Simulation summary

optB88-vdW run on Y3PdLiAg in I4/mmm finished: computed E_gap = 0.00 eV
vdW-DF3-opt1 run on xenon difluoride in I4/mmm finished: wavenumber of the lowest-lying optical phonon at the Brillouin zone centre (negative if imaginary) = 124.8 cm⁻¹
PBEsol run on BaCo2F6 in P-31m, ε = +2.4% along [11-20], all other strain components zero finished: wavenumber of the lowest-lying optical phonon at the Brillouin zone centre (negative if imaginary) = 79.54 cm⁻¹
MACE-MPA-0 (machine-learned potential) run on MgHfAu4Zn2 in P4/mmm finished: formation enthalpy = -0.42 eV per atom
PET-OMAD-S (machine-learned potential) run on LaLi4In in Cmmm finished: formation enthalpy = -0.11 eV per atom
HSE06 run on CsZnAs in P-6m2 finished: volume = 31.0 Å^3/atom
PBEsol run on BeCdSnSiP4 in I-4 (remark: without LO-TO splitting) finished: highest-frequency Γ mode without LO–TO splitting = 513 cm⁻¹
r2SCAN run on Nb6VPt in Pm-3 finished: unit-cell edge length a = 5.168 Å, ρ_calc = 9.665 g/cm^3, mean nearest-neighbour distance = 2.645 Å
HLE17 run on Mg2AlGeP in P2_1/m finished: computed E_gap = 0.00 eV
PBEsol run on BaNi2P2 in I4/mmm, (001) in-plane biaxial strain of +3.6%, no out-of-plane cell relaxation finished: wavenumber of the lowest-lying optical phonon at the Brillouin zone centre (negative if imaginary) = 62.33 cm⁻¹
HSE06 run on Na2CaHfTe4 in P2/m, (001) in-plane biaxial strain of -2.4%, no out-of-plane cell relaxation finished: computed E_gap = 0.67 eV
r2SCAN run on CaZnGe in Cmcm finished: volume = 21.6 Å^3/atom
PBEsol run on Hg3ZnSeTe3 in Pmm2, biaxially strained by +1.6% in the (001) plane (remark: without LO-TO splitting) finished: highest-frequency Γ mode without LO–TO splitting = 178 cm⁻¹
PET-MAD-S 1.6+D3(BJ) (machine-learned potential) run on chalcopyrite magnesium germanium arsenide, under 2 GPa pressure (remark: without LO-TO splitting) finished: highest-frequency Γ mode without LO–TO splitting = 313 cm⁻¹
rVV10 run on ZrSeTe in C2/m, ε = +1.6% along [100], all other strain components zero finished: density of states N(E) averaged over approximately EF ± 0.2 eV = 0.165 states/eV per atom, E_strain = 0.890 meV/atom, uniaxial stress (+ tensile, − compressive) = 0.592 GPa
HSE06+BSE run on Ba3Sc2O6 in I4/mmm finished: binding energy Eb of the lowest-energy direct exciton = 0.642 eV, index of refraction at 589 nm (excitons included) = 2.040
SG4 run on SrScPO in Pmc2_1 (remark: doubtful) finished: effective mass of electrons = 0.52 mₑ
PET-OMat-S (machine-learned potential) run on Co2MnSb in Fm-3m, on the lattice of Co2MnGa (remark: without LO-TO splitting) finished: highest-frequency Γ mode without LO–TO splitting = 306 cm⁻¹
rVV10 run on Sn6SSeTe4 in P3m1 finished: computed E_gap = 0.22 eV
EAM (force field) run on CoPt3Al4 in R3, at 3 GPa finished: wavenumber of the lowest-lying optical phonon at the Brillouin zone centre (negative if imaginary) = 56.01 cm⁻¹
mBJ run on SnSi2Ge3 in I-4m2, ε_[001] = -1%, uniaxial finished: computed E_gap = 0.71 eV
PBEsol run on Ga3AlN3As in P3m1 finished: formation enthalpy = -0.35 eV per atom
r2SCAN run on InSbTe3 in P2_1/m finished: computed E_gap = 0.43 eV
HSE06 run on PdAl2 in Fm-3m finished: density of states N(E) averaged over approximately EF ± 0.2 eV = 0.328 states/eV per atom, Fermi velocity averaged over the Fermi surface = 12.53 10⁵ m/s
MACE-MPA-0 (machine-learned potential) run on ZrCoAl5 in P4/mmm finished: second-order elastic constant C44 = 96.29 GPa, Poisson's ratio from the Hill-averaged bulk and shear moduli = 0.225, speed of sound (longitudinal, polycrystalline) = 7.627 km/s, transverse acoustic velocity vT in polycrystalline form = 4.544 km/s, elastic-constant Debye temperature TD = 594.3 K
r²SCAN+rVV10 run on HfMo3SSe5Te2 in Pm finished: volume = 22.3 Å^3/atom
r2SCAN run on ordered Hf0.5Ti0.5V2 in F-43m finished: volume = 15.5 Å^3/atom
PBEsol run on La2EuCaMg2 in I4/mmm finished: transverse acoustic velocity vT in polycrystalline form = 1.891 km/s, elastic-constant Debye temperature TD = 195.0 K
r2SCAN run on Zn2TiSnO6 in R3, fixed Zn2TiGeO6 cell (remark: without LO-TO splitting) finished: highest-frequency Γ mode without LO–TO splitting = 820 cm⁻¹
HSE06 run on CaMoAsO6 in P312 (remark: without LO-TO splitting) finished: highest-frequency Γ mode without LO–TO splitting = 758 cm⁻¹
r2SCAN run on W4Ag in I4/m finished: phonon contribution to the basal-plane electrical resistivity at 300 K = 44.49 μΩ cm, c-axis electron-phonon resistivity at 300 K = 29.05 μΩ cm, electron-phonon interaction constant lambda = 0.749, conduction-electron mean free path at 300 K = 3.321 nm
B3LYP run on Al3As2Sb in P3m1 finished: computed lowest direct band-gap energy E_dir = 1.671 eV